Simulation summary

compound & case & method & remark & result \\
\hline
gaseous TiFCl & name: chlorofluorotitanium & PBE0-D3(BJ)//ωB97X-D3(BJ) & not checked against measurements; an electronic state is unsure & IP_ad 7.95 eV \\
gaseous Ni(EtCp) & name: (ethylcyclopentadienyl)nickel & ωB97M-V//ωB97X-D3(BJ) & a ground state's spin is unsure & IP_ad 6.67 eV \\
gaseous PCl(SH) & name: chloro(sulfanyl)phosphorus & ωB97M-V//ωB97X-D3(BJ) & not checked against measurements & IP_ad 7.84 eV \\
gaseous Hacac & name: acetylacetone (enol) & r2SCAN-D4//ωB97X-D3(BJ) & - & IP_ad 8.56 eV \\
gaseous Co(MeCp)(CO) & name: carbonyl(methylcyclopentadienyl)cobalt & r2SCAN-D4//ωB97X-D3(BJ) & a ground state's spin is unsure & IP_ad 7.37 eV \\
gaseous AsCl2(OtBu) & name: (tert-butoxy)dichloroarsine & PBE0-D3(BJ)//ωB97X-D3(BJ) & not checked against measurements; the ion is at best metastable & IP_ad 9.37 eV \\
gaseous AlH(nPr) & name: hydrido(propyl)aluminium & PBE0-D3(BJ)//ωB97X-D3(BJ) & - & IP_ad 6.27 eV \\
gaseous Os & name: osmium atom & ωB97M-V//ωB97X-D3(BJ) & not checked against measurements & IP_ad 8.54 eV \\
gaseous SnCl2(NMe2) & name: dichloro(dimethylamido)tin & ωB97M-V//ωB97X-D3(BJ) & not checked against measurements & IP_ad 7.99 eV; vertical first electron affinity 2.54 eV; electron affinity (adiabatic) 3.13 eV; anion VDE 3.77 eV \\
gaseous Ir(OH) & name: hydroxoiridium & ωB97M-V//ωB97X-D3(BJ) & not checked against measurements & IP_ad 8.70 eV \\
gaseous GaMe2(iBu) & name: isobutyldimethylgallium & PBE0-D3(BJ)//ωB97X-D3(BJ) & not checked against measurements & IP_ad 7.87 eV \\
gaseous C5Me5 & name: pentamethylcyclopentadienyl radical & ωB97M-V//ωB97X-D3(BJ) & - & IP_ad 6.84 eV; electron affinity (adiabatic) 1.26 eV \\